Simulation summary

According to r2SCAN, Ca₄SbPO in I4mm has a K0 of 56 GPa. According to r2SCAN, LiPdInF6 in P42nm has a ⟨μ_spin(Pd)⟩ including induced moments of 2 μ_B. At the r2SCAN level, Ru2NbSi in P4/mmm shows an average volume per atom of 14.0 Å³ per atom. According to r2SCAN+rVV10, the 99Ru Mössbauer parameters of RuRb₂CsCl₆ in R-3m has a ⟨δ⟩ relative to Ru metal of -0.65 mm/s.